At the r²SCAN with semicore states level, a Zn atom (bonded to 5 O at 1.90 to 2.19 Å) in amorphous mixed oxide of indium, gallium and zinc in the atomic proportions 1:1:2 (pristine, quenched model 4) (remark: such values missed their lab check; a learned potential made the glass) shows a C_Q(⁶⁷Zn) of -23.5 MHz.
At the r²SCAN level, a Zn atom (bonded to 4 O; 2.85 Å from the defect) at interstitial H (charge -1; as H on metal; nearest metals Zn at 1.6 Å, Zn at 1.9 Å, In at 2.7 Å, Zn at 2.9 Å and Zn at 2.9 Å) in indium zinc oxide (amorphous, 1 In per 3 Zn) (remark: such values missed their lab check; a learned potential made the glass; usually not the lowest form at this charge; includes a lasting rearrangement of the glass) shows a C_Q(⁶⁷Zn) of 24.7 MHz and a ηQ of 0.46.
According to r²SCAN, a Zn atom (bonded to 4 O; 3.37 Å from the defect) at interstitial H (charge -1; as H on metal; nearest metals Zn at 1.6 Å, In at 2.1 Å, Zn at 2.6 Å, Zn at 3.2 Å and Zn at 3.2 Å) in indium zinc oxide (amorphous, 1 In per 5 Zn) (remark: such values missed their lab check; a learned potential made the glass; usually not the lowest form at this charge) has a C_Q(⁶⁷Zn) of -16.4 MHz and a ηQ of 0.59.
According to HSE06 on r²SCAN geometries, a Zn atom (bonded to 4 O at 1.94 to 1.99 Å) (the higher in coupling of 2 such) in amorphous In-Ga-Zn oxide (In:Ga:Zn = 1:1:4) (defect-free, quenched sample 3) (remark: such values missed their lab check; a learned potential made the glass) has a C_Q(⁶⁷Zn) of 15.8 MHz.
At the LAK on r²SCAN geometries level, a Zn atom (bonded to 4 O; 2.47 Å from the defect) at interstitial H (charge -1; as a hydroxyl; nearest metals Zn at 2.5 Å, Zn at 2.5 Å, Zn at 2.6 Å, Zn at 2.8 Å and Zn at 3.0 Å) in amorphous mixed oxide of indium, gallium and zinc in the atomic proportions 1:3:6 (remark: such values missed their lab check; a learned potential made the glass; it may ionize in a larger cell; metals trap two of the electrons, and in HSE06 such forms are almost never as stable as charge +1) shows a C_Q(⁶⁷Zn) of -20.3 MHz.
According to HSE06 on r²SCAN geometries, a Zn atom (bonded to 4 O; 3.31 Å from the defect) at an O vacancy (charge 0; the missing O was bonded to 2 Ga and 1 Zn; nearest metals In at 2.1 Å, Zn at 2.1 Å, Ga at 2.2 Å, Ga at 2.9 Å and In at 3.2 Å) in amorphous InGaZnO4 (remark: such values missed their lab check; a learned potential made the glass) has a C_Q(⁶⁷Zn) of 24.6 MHz.
According to HSE06 on r²SCAN geometries, a Zn atom (bonded to 5 O; 2.77 Å from the defect) at an O vacancy (charge +2; the missing O was bonded to 3 In and 1 Zn; nearest metals Zn at 2.1 Å, In at 2.4 Å, In at 2.6 Å, In at 2.7 Å and Zn at 2.8 Å) in amorphous In-Zn oxide (In:Zn = 1:1) (remark: such values missed their lab check; a learned potential made the glass) has a C_Q(⁶⁷Zn) of -15.6 MHz.
At the r²SCAN level, a Zn atom (with a share of the trapped electrons; neighbours O at 1.94, 2.00 and 2.04 Å; nearest metal Zn at 2.46 Å; 4.22 Å from the defect) at interstitial H (charge -1; as a hydroxyl; nearest metals Ga at 2.4 Å, Zn at 2.4 Å, Zn at 2.6 Å, Zn at 2.7 Å and Zn at 2.9 Å) in amorphous In-Ga-Zn oxide (In:Ga:Zn = 2:1:2) (remark: such values missed their lab check; a learned potential made the glass; metals trap two of the electrons, and in HSE06 such forms are almost never as stable as charge +1; includes a lasting rearrangement of the glass) shows a C_Q(⁶⁷Zn) of -14.1 MHz and a ηQ of 0.73.
According to LAK on r²SCAN geometries, a Zn atom (bonded to 4 O; 2.47 Å from the defect) at interstitial H (charge +1; as a hydroxyl; nearest metals Zn at 2.5 Å, Zn at 2.6 Å, In at 2.7 Å, In at 3.0 Å and Zn at 3.3 Å) in amorphous In-Ga-Zn oxide (In:Ga:Zn = 5:1:6) (remark: such values missed their lab check; a learned potential made the glass) has a C_Q(⁶⁷Zn) of -30.9 MHz.
According to LAK on r²SCAN geometries, a Zn atom (bonded to 4 O at 1.84 to 2.00 Å) in amorphous mixed oxide of indium, gallium and zinc in the atomic proportions 2:3:1 (pristine, quenched model 2) (remark: such values missed their lab check; a learned potential made the glass) has a C_Q(⁶⁷Zn) of -24.0 MHz.
At the LAK on r²SCAN geometries level, a Zn atom (bonded to 4 O; 3.94 Å from the defect) at interstitial H (charge -1; as a hydroxyl; nearest metals Zn at 2.3 Å, Zn at 2.4 Å, Ga at 2.6 Å, Ga at 2.6 Å and Ga at 2.9 Å) in gallium zinc oxide (amorphous, 1 Ga per 2 Zn) (remark: such values missed their lab check; a learned potential made the glass; metals trap two of the electrons, and in HSE06 such forms are almost never as stable as charge +1) shows a C_Q(⁶⁷Zn) of 31.2 MHz.
At the r²SCAN with semicore states level, a Zn atom (bonded to 4 O at 1.90 to 2.01 Å) in amorphous mixed oxide of indium, gallium and zinc in the atomic proportions 2:2:1 (pristine, quenched model 2) (remark: such values missed their lab check; a learned potential made the glass) shows a C_Q(⁶⁷Zn) of 26.1 MHz.